Simulation summary

formula, space group, theory, electron band mass [m_e]
rhombohedral CsKRbBiF6, #146, DFT (PBEsol), 1.80